DFT results

## LaAgF4 (P4/mmm), holes
r2SCAN+SOC results
remark: The holes are so heavy that they may hop rather than move in bands, which the calculation assumes
Seebeck coefficient at room temperature and a carrier concentration of 1e+18 cm⁻³: 813 μV K⁻¹
Seebeck coefficient at room temperature and a carrier concentration of 1e+19 cm⁻³: 615 μV K⁻¹
Seebeck coefficient at room temperature and a carrier concentration of 1e+20 cm⁻³: 417 μV K⁻¹
Seebeck coefficient at room temperature and a carrier concentration of 1e+21 cm⁻³: 223 μV K⁻¹

## double perovskite Ba$_2$ScTaO$_6$, holes
HSE06+SOC results
Seebeck coefficient at room temperature and a carrier concentration of 1e+18 cm⁻³: 741 μV K⁻¹
Seebeck coefficient at room temperature and a carrier concentration of 1e+19 cm⁻³: 543 μV K⁻¹
Seebeck coefficient at room temperature and a carrier concentration of 1e+20 cm⁻³: 346 μV K⁻¹
Seebeck coefficient at room temperature and a carrier concentration of 1e+21 cm⁻³: 161 μV K⁻¹

## Cs3IO5 (Cmcm), holes
r2SCAN+SOC results
remark: The holes are so heavy that they may hop rather than move in bands, which the calculation assumes
Seebeck coefficient at room temperature and a carrier concentration of 1e+18 cm⁻³: 797 μV K⁻¹
Seebeck coefficient at room temperature and a carrier concentration of 1e+19 cm⁻³: 598 μV K⁻¹
Seebeck coefficient at room temperature and a carrier concentration of 1e+20 cm⁻³: 400 μV K⁻¹
Seebeck coefficient at room temperature and a carrier concentration of 1e+21 cm⁻³: 199 μV K⁻¹

## IrSiTe (P2$_1$/c), electrons
HSE06+SOC results
Seebeck coefficient at room temperature and a carrier concentration of 1e+18 cm⁻³: -623 μV K⁻¹
Seebeck coefficient at room temperature and a carrier concentration of 1e+19 cm⁻³: -427 μV K⁻¹
Seebeck coefficient at room temperature and a carrier concentration of 1e+20 cm⁻³: -244 μV K⁻¹
Seebeck coefficient at room temperature and a carrier concentration of 1e+21 cm⁻³: -97 μV K⁻¹

## Bi$_2$Sb$_2$S$_3$ (R-3m), electrons
r2SCAN+SOC results
remark: The undoped crystal's own electrons and holes change the coefficient by 10 μV/K or more up to 10¹⁸ per cm³ at 300 K, up to 10¹⁹ at 600 K and up to 10²⁰ at 900 K, and the second set's often at heavier doping and lower temperature too. Those values hang on the gap, and on giving electrons and holes the same relaxation time. r2SCAN usually makes a gap too narrow. HSE06 gives these bands a gap of 0.20 eV
Seebeck coefficient at room temperature and a carrier concentration of 1e+18 cm⁻³: -262 μV K⁻¹
Seebeck coefficient at room temperature and a carrier concentration of 1e+19 cm⁻³: -210 μV K⁻¹
Seebeck coefficient at room temperature and a carrier concentration of 1e+20 cm⁻³: -103 μV K⁻¹
Seebeck coefficient at room temperature and a carrier concentration of 1e+21 cm⁻³: -46 μV K⁻¹

## SrCaGe (Pnma), electrons
HSE06+SOC results
Seebeck coefficient at room temperature and a carrier concentration of 1e+18 cm⁻³: -365 μV K⁻¹
Seebeck coefficient at room temperature and a carrier concentration of 1e+19 cm⁻³: -176 μV K⁻¹
Seebeck coefficient at room temperature and a carrier concentration of 1e+20 cm⁻³: -52 μV K⁻¹
Seebeck coefficient at room temperature and a carrier concentration of 1e+21 cm⁻³: -39 μV K⁻¹

## Na$_4$B$_2$O$_5$ (C2/c), holes
r2SCAN+SOC results
remark: The holes are so heavy that they may hop rather than move in bands, which the calculation assumes
Seebeck coefficient at room temperature and a carrier concentration of 1e+18 cm⁻³: 838 μV K⁻¹
Seebeck coefficient at room temperature and a carrier concentration of 1e+19 cm⁻³: 640 μV K⁻¹
Seebeck coefficient at room temperature and a carrier concentration of 1e+20 cm⁻³: 442 μV K⁻¹
Seebeck coefficient at room temperature and a carrier concentration of 1e+21 cm⁻³: 242 μV K⁻¹

## Ba4Si2Te5Se3 (P1), electrons
HSE06+SOC results
Seebeck coefficient at room temperature and a carrier concentration of 1e+18 cm⁻³: -530 μV K⁻¹
Seebeck coefficient at room temperature and a carrier concentration of 1e+19 cm⁻³: -332 μV K⁻¹
Seebeck coefficient at room temperature and a carrier concentration of 1e+20 cm⁻³: -147 μV K⁻¹
Seebeck coefficient at room temperature and a carrier concentration of 1e+21 cm⁻³: -29 μV K⁻¹

## CuAuIn$_2$Se$_4$ (I-42m), electrons
r2SCAN+SOC results
remark: The undoped crystal's own electrons and holes change the coefficient by 10 μV/K or more up to 10¹⁸ per cm³ at 300 K, up to 10¹⁹ at 600 K and up to 10¹⁹ at 900 K, and the second set's often at heavier doping and lower temperature too. Those values hang on the gap, and on giving electrons and holes the same relaxation time. r2SCAN usually makes a gap too narrow. HSE06 gives these bands a gap of 0.22 eV
Seebeck coefficient at room temperature and a carrier concentration of 1e+18 cm⁻³: -54 μV K⁻¹
Seebeck coefficient at room temperature and a carrier concentration of 1e+19 cm⁻³: -70 μV K⁻¹
Seebeck coefficient at room temperature and a carrier concentration of 1e+20 cm⁻³: -27 μV K⁻¹

## Ba$_3$Mg$_2$Cu$_2$Sb$_4$ (P-3m1), electrons
HSE06+SOC results
Seebeck coefficient at room temperature and a carrier concentration of 1e+18 cm⁻³: -584 μV K⁻¹
Seebeck coefficient at room temperature and a carrier concentration of 1e+19 cm⁻³: -387 μV K⁻¹
Seebeck coefficient at room temperature and a carrier concentration of 1e+20 cm⁻³: -199 μV K⁻¹
Seebeck coefficient at room temperature and a carrier concentration of 1e+21 cm⁻³: -61 μV K⁻¹

## CaSiTeO$_6$ (P312), electrons
HSE06+SOC results
Seebeck coefficient at room temperature and a carrier concentration of 1e+18 cm⁻³: -419 μV K⁻¹
Seebeck coefficient at room temperature and a carrier concentration of 1e+19 cm⁻³: -228 μV K⁻¹
Seebeck coefficient at room temperature and a carrier concentration of 1e+20 cm⁻³: -77 μV K⁻¹

## BaCuSF (P4/nmm), holes
r2SCAN+SOC results
Seebeck coefficient at room temperature and a carrier concentration of 1e+18 cm⁻³: 646 μV K⁻¹
Seebeck coefficient at room temperature and a carrier concentration of 1e+19 cm⁻³: 448 μV K⁻¹
Seebeck coefficient at room temperature and a carrier concentration of 1e+20 cm⁻³: 252 μV K⁻¹
Seebeck coefficient at room temperature and a carrier concentration of 1e+21 cm⁻³: 71 μV K⁻¹